DFT results

According to RPBE, Nd3CuAl5 in P2/m (compare: mixture) (remark: 4f levels left out) has a V_RPBE of 23.25 Å³ per atom and a formation energy computed using the RPBE functional of -0.441 eV per atom.

At the r2SCAN level, cubic Laves phase LaRh₂ shows a ρ of 10.22 g/cm3, an energy relative to the most stable decomposition products of -105 meV atom⁻¹, a cohesive energy Ec of 5.67 eV per atom and a density of states at the Fermi level of 0.41 per eV per atom.

According to VASP (PBEsol with hybrid band edges), (Be, C)-codoped Ge (N_Be = 10^20.21 cm⁻³, N_C = 10^15 cm⁻³, T_growth = 450 °C) (remark: in holes, at the solubility limit) has a base-10 logarithm of the doping limit per cm³ of 13.57.

At the PBEsol level, Ca2 Ni2 Sm1 in C2/m shows a ρ of 4.75 g/cm3 and a density of states at the Fermi level of 0.63 per eV per atom.

At the HSE (25% exact exchange in Si, 33% in Ge) defect energies with mass action level, Ga-doped Si with a doping level of 10^19.3 cm⁻³ and a growth temperature of 950 °C (remark: an upper limit) shows a log₁₀(compensating charge density/cm⁻³) of 12.

At the PBE level, Cu2 Y1 in P6/mmm shows a ρ of 6.44 g/cm3, an energy relative to the most stable decomposition products of 10 meV atom⁻¹, a cohesive energy Ec of 4.01 eV per atom and a density of states at the Fermi level of 0.55 per eV per atom.

According to r²SCAN+rVV10, Na2Pd3Ge in R-3m has a ρ of 7.06 g/cm3, an energy relative to the most stable decomposition products of -63 meV atom⁻¹, a cohesive energy Ec of 3.67 eV per atom and a density of states at the Fermi level of 0.41 per eV per atom.

According to HSE06 with charge correction, and PBE+U band edges corrected to HSE06, Ga₃₀In₆N₃₆:As has a defect level above the VBM of 0.5561 eV and a photoluminescence (PL) transition energy of 1.78 eV.

At the PBEsol level, −2%-strained (111)-oriented diamond with a mixed 2:1 hydrogen/bromine termination shows a reaction energy for surface grafting of 0.264 eV per site.

At the r2SCAN level, Be2 Hf1 in P6/mmm shows a formation enthalpy of -0.20 eV per atom.

At the r2SCAN level, B1 Li1 O4 Si1 in C222₁ shows a formation enthalpy of -2.72 eV per atom.

At the r2SCAN level, Li3AlSe3 in Pm shows a cell volume per atom of 20.8 Å³ per atom.

At the DFT code (PBEsol) level, InSe: monolayer InSe with 1 F and 2 O added, structure 3ff5ff shows an E_rel (start = 0) of -3.75 eV.

At the PBEsol level, Co2 I1 Pr1 Y1 in P6̄m2 (remark: 4f moments left out; the magnetic order is undecided) shows a net magnetic moment μ of 0.00 μB/atom.

According to VASP (PBEsol with hybrid band edges), CuScO2, doped with 10^19.4 cm⁻³ Mg, grown at 600 °C with anion share 0.2 and copper share 0.5 and 10^−1.5 bar of hydrogen, annealed at 600 °C (remark: hydrogen from H2 or its compound with the anion, whichever gives it the lower chemical potential) has a common logarithm of the number of holes per cubic centimeter of 18.32, a log₁₀(compensating charge density/cm⁻³) of 18 and a supersaturation in energy terms of 0.105 eV.

At the r2SCAN level, Rh3Cd2Ge in Cmmm shows a formation enthalpy of -0.36 eV per atom.